DFT results

- aqueous cleavage of the Ge-O bond of Ge(OH)3-OSiH3 (a cluster model of SiGe's oxide) by oxalic acid, 3 extra explicit H2O, [etchant] = 1 M, associative pathway: PBE0-D3(BJ)/SMD//B3LYP-D4 (remark: this method missed its lab check) Gibbs energy of the product complex relative to the separated reactants (25 °C) 15.4 kJ/mol